Compound & System & Functional & Remark & Result \\
\hline
clean Si(001)-(2×1) surface & band of the scissor of SiH2 bonded to Si (mixed with the scissor of SiH2 bonded to Ge and Si; one mode per cell) at the reacting site after the step Si2H6(g) → Si2H5* + H* (at the two atoms of one dimer (bare Si and bare Ge)), 2.4 nm² cell & rev-vdW-DF2 & not checked against measurements; the product may have lower forms & surface-normal component of the infrared intensity per cell 0.9 km/mol \\
α-cristobalite SiO2(101) with 4.9 single silanols per nm² & band of the rock of CH3 bonded to N (mixed with the symmetric N-C stretch of CH3 bonded to N; the 5th highest in wavenumber of 5 such; one mode per cell) at the reacting site after the step O-H* + SiMe2(NMe2)2 → O-SiMe(NMe2)2* + CH4, 1.6 nm² cell & rev-vdW-DF2 & not checked against measurements; the product may have lower forms & surface-normal component of the infrared intensity per cell 29 km/mol \\
(0001) face of beta-Si3N4 carrying 6.0 NH2 sites and 6.0 NH sites per nm² & band of the symmetric N-H stretch of weakly hydrogen-bonded NH2 bonded to Si (4 modes per cell) at the reacting site before the step N-MoF5* + NH3 → N-MoF4(NH2)* + HF (earlier: MoF6 binds at N-H and loses F as HF; one surface proton had also moved), 1.5 nm² cell & GGA-PBEsol & not checked against measurements; rough, from few k-points & total in-plane IR intensity per cell (both components added) 310 km/mol \\